Simulation summary

When Ti<sub>6</sub>CoN (space group P-1) is calculated with r2SCAN, the per-atom electron population of the occupied Ti(3d) states is 2.9, the Ti 3d-band center vs. E<sub>F</sub> (occupied states) is -1.53 eV, the per-atom electron population of the occupied Co(3d) states is 7.8, the Co 3d-band center vs. E<sub>F</sub> (occupied states) is -2.42 eV, the per-atom electron population of the occupied N(2p) states is 4.2 and the N 2p-band center vs. E<sub>F</sub> (occupied states) is -5.35 eV.
We ran r2SCAN on BaNiIO<sub>6</sub> (space group P312) and found that its per-atom electron population of the occupied O(2p) states is 4.9 and its centre of gravity of the occupied O 2p states with respect to the top of the valence band is -3.48 eV.